DFT results

## CaTi2SnO6 [Pmc21]
G0W0 with the Bethe-Salpeter equation (from r²SCAN) results
lowest direct excitonic transition energy from G₀W₀ and the Bethe–Salpeter equation: 2.95 eV
computed exciton binding energy included in the optical gap: 0.32 eV

## LiMoOBrF₄ [No. 1]
G0W0 with the Bethe-Salpeter equation (from r²SCAN) results
lowest direct excitonic transition energy from G₀W₀ and the Bethe–Salpeter equation: 1.30 eV
lowest singlet exciton binding energy based on G0W0 quasiparticle energies: 1.36 eV

## antifluorite Be₂C
G0W0 with the Wannier-Mott model (from r²SCAN) results
remark: with the binding by the Wannier-Mott model
lowest direct excitonic transition energy from G₀W₀ and the Bethe–Salpeter equation: 5.52 eV